## reaction NiCp(NO)(g) + 23/4 O2(g) → Ni(s) + 5 CO2(g) + 1/2 N2(g) + 5/2 H2O(g)
optB88-vdW//rev-vdW-DF2 results
remark: this method missed its lab check, putting depositions too far uphill
electronic reaction energy: -26.42 eV
reaction free energy with each gas at 1 bar (200 °C): -26.96 eV
reaction free energy with each gas at 1 bar (300 °C): -27.11 eV
reaction free energy with each gas at 1 bar (400 °C): -27.26 eV

## reaction Pt(CH3)2(cod)(g) + CH3CH2OH(g) → Pt(s) + cod(g) + CH3CHO(g) + 2 CH4(g), cod: 1,5-cyclooctadiene
RPBE//rev-vdW-DF2 results
remark: this method missed its lab check, putting depositions too far uphill
electronic reaction energy: -1.18 eV
reaction free energy with each gas at 1 bar (200 °C): -2.76 eV
reaction free energy with each gas at 1 bar (300 °C): -3.05 eV
reaction free energy with each gas at 1 bar (400 °C): -3.34 eV

## reaction 2 Ni(iPr-dad)2(g) + 5 Al(CH3)2Cl(g) → Ni2Al3(s) + 3/2 AlCl3(g) + 1/2 AlCl(g) + 17 C2H2(g) + 8 HCN(g) + 26 H2(g), iPr-dad: 1,4-diisopropyl-1,4-diazabutadiene
rev-vdW-DF2 results
remark: this method missed its lab check, putting depositions too far uphill
electronic reaction energy: 62.59 eV
reaction free energy with each gas at 1 bar (200 °C): 24.84 eV
reaction free energy with each gas at 1 bar (300 °C): 18.48 eV
reaction free energy with each gas at 1 bar (400 °C): 12.04 eV

## reaction 1/2 [NiCl2]2(g) + 5/2 SiH4(g) → NiSi2(s) + 1/2 SiCl4(g) + 5 H2(g)
optB88-vdW//rev-vdW-DF2 results
remark: this method missed its lab check, putting depositions too far uphill
electronic reaction energy: -3.49 eV
reaction free energy with each gas at 1 bar (200 °C): -4.57 eV
reaction free energy with each gas at 1 bar (300 °C): -4.76 eV
reaction free energy with each gas at 1 bar (400 °C): -4.97 eV

## reaction of gaseous Mo(PF₃)₆ with 2 SiH₃N(CH₃)₂(g) to give solid MoSi₂, 6 PF₃(g), 2 CH₃NCH₂(g) and 4 H₂(g)
RPBE//rev-vdW-DF2 results
remark: this method missed its lab check, putting depositions too far uphill
electronic reaction energy: 2.82 eV
reaction free energy with each gas at 1 bar (200 °C): -4.32 eV
reaction free energy with each gas at 1 bar (300 °C): -5.62 eV
reaction free energy with each gas at 1 bar (400 °C): -6.91 eV

## overall reaction WBr₅(g) + (5/2) BH₃(g) → W(s) + (5/2) BHBr₂(g) + (5/2) H₂(g)
rev-vdW-DF2 results
remark: this method missed its lab check, putting depositions too far uphill
electronic reaction energy: -2.99 eV
reaction free energy with each gas at 1 bar (200 °C): -3.94 eV
reaction free energy with each gas at 1 bar (300 °C): -4.10 eV
reaction free energy with each gas at 1 bar (400 °C): -4.26 eV

## the reaction 4 Ti(CH3)Cl3(g) + 3/2 N2H4(g) → TiN(s) + 3 TiCl4(g) + 4 CH3(g) + 2 NH3(g)
optB88-vdW//rev-vdW-DF2 results
remark: this method missed its lab check, putting depositions too far uphill
electronic reaction energy: 1.23 eV
reaction free energy with each gas at 1 bar (200 °C): -1.17 eV
reaction free energy with each gas at 1 bar (300 °C): -1.59 eV
reaction free energy with each gas at 1 bar (400 °C): -2.00 eV

## reaction Co(EtCp)2(g) + 4 chd(g) → Co(s) + 19/3 C6H6(g) + 6 H2(g), chd: 1,3-cyclohexadiene
r²SCAN+rVV10//rev-vdW-DF2 results
remark: this method missed its lab check, putting depositions too far uphill
electronic reaction energy: 0.14 eV
reaction free energy with each gas at 1 bar (200 °C): -5.17 eV
reaction free energy with each gas at 1 bar (300 °C): -6.02 eV
reaction free energy with each gas at 1 bar (400 °C): -6.89 eV

## reaction 5/3 Ni2Al3(s) + NiCl2(g) → 2/3 AlCl3(s) + 13/3 NiAl(s)
RPBE//rev-vdW-DF2 results
remark: this method missed its lab check, putting depositions too far uphill
electronic reaction energy: -3.49 eV
reaction free energy with each gas at 1 bar (200 °C): -2.56 eV
reaction free energy with each gas at 1 bar (300 °C): -2.38 eV
reaction free energy with each gas at 1 bar (400 °C): -2.20 eV

## reaction Cu(hfac)2(g) + 2 Al(CH3)3(g) → Cu(s) + 2 Al(hfac)(CH3)2(g) + 2 CH3(g), hfac: hexafluoroacetylacetonate
r²SCAN+rVV10//rev-vdW-DF2 results
remark: this method missed its lab check, putting depositions too far uphill
electronic reaction energy: -1.66 eV
reaction free energy with each gas at 1 bar (200 °C): -2.34 eV
reaction free energy with each gas at 1 bar (300 °C): -2.46 eV
reaction free energy with each gas at 1 bar (400 °C): -2.58 eV

## reaction Co(Me-amd)2(g) + 2 SiH2I2(g) → CoSi2(s) + 2 C2H2(g) + 4 HCN(g) + 7 H2(g) + 2 I2(g), Me-amd: N,N'-dimethylacetamidinate
rev-vdW-DF2 results
remark: this method missed its lab check, putting depositions too far uphill
electronic reaction energy: 12.12 eV
reaction free energy with each gas at 1 bar (200 °C): 3.01 eV
reaction free energy with each gas at 1 bar (300 °C): 1.45 eV
reaction free energy with each gas at 1 bar (400 °C): -0.12 eV

## the reaction 178/5 CuAl(s) + Cu(hfac)2(g) → 61/15 Cu9Al4(s) + 4/3 Al2O3(s) + 19/6 Al4C3(s) + 4 AlF3(s) + 1/2 CH4(g), hfac: hexafluoroacetylacetonate
rev-vdW-DF2 results
remark: this method missed its lab check, putting depositions too far uphill
electronic reaction energy: -48.49 eV
reaction free energy with each gas at 1 bar (200 °C): -46.84 eV
reaction free energy with each gas at 1 bar (300 °C): -46.42 eV
reaction free energy with each gas at 1 bar (400 °C): -46.05 eV

## reaction Ru(tmm)(CO)3(g) + 6 O2(g) → Ru(s) + 5 CO2(g) + 2 CO(g) + 3 H2O(g), tmm: trimethylenemethane
rev-vdW-DF2 results
remark: this method missed its lab check, putting depositions too far uphill
electronic reaction energy: -23.96 eV
reaction free energy with each gas at 1 bar (200 °C): -25.73 eV
reaction free energy with each gas at 1 bar (300 °C): -26.12 eV
reaction free energy with each gas at 1 bar (400 °C): -26.50 eV

## reaction CoCp2(g) + 2 SiHCl3(g) + H2(g) → CoSi(s) + SiCl4(g) + 2 CpH(g) + 2 HCl(g)
RPBE//rev-vdW-DF2 results
remark: this method missed its lab check, putting depositions too far uphill
electronic reaction energy: -0.13 eV
reaction free energy with each gas at 1 bar (200 °C): -0.63 eV
reaction free energy with each gas at 1 bar (300 °C): -0.75 eV
reaction free energy with each gas at 1 bar (400 °C): -0.87 eV

## conversion of one Mo(C₆H₆)₂(g) with 10 O₃(g) to Mo(s), releasing 12 CO₂(g) and 6 H₂O(g)
rev-vdW-DF2 results
remark: this method missed its lab check, putting depositions too far uphill
electronic reaction energy: -76.28 eV
reaction free energy with each gas at 1 bar (200 °C): -80.56 eV
reaction free energy with each gas at 1 bar (300 °C): -81.55 eV
reaction free energy with each gas at 1 bar (400 °C): -82.54 eV

## reaction Sc(acac)3(g) + SiH2I2(g) → ScSi(s) + 9/2 C2H2(g) + 6 CO(g) + 7 H2(g) + 2 I(g), acac: acetylacetonate
RPBE//rev-vdW-DF2 results
remark: this method missed its lab check, putting depositions too far uphill
electronic reaction energy: 25.36 eV
reaction free energy with each gas at 1 bar (200 °C): 11.43 eV
reaction free energy with each gas at 1 bar (300 °C): 8.97 eV
reaction free energy with each gas at 1 bar (400 °C): 6.51 eV